Q: What does ωB97X-D3(BJ) give for the transition state of the gas-phase ligand exchange Si(CH3)3(N(CH3)2) + GeH4 → SiH(CH3)2(N(CH3)2) + GeH3CH3 (singlet path)?
A: The Ge-C distance (forming bond) is 2.33 Å and the Mayer bond order of the developing germanium–carbon bond is 0.48.